DFT results

r²SCAN+rVV10 predicts that a surface Al atom (bonded to 5 O, and to N of the adsorbate; 1.8 Å below the adsorbate-free surface's top heavy atom) beside intact adsorbed NMe3 on amorphous Al2O3 with 7.2 OH per nm² (coverage 0.90 per nm²) (remark: one small patch, and a learned potential made the glass; the surface is metastable, as it has a lower form) has a minimum Al–O bond length of 1.83 Å, a max. Al-O bond distance of 2.23 Å and a r(Al_surf–N_ads) of 2.10 Å.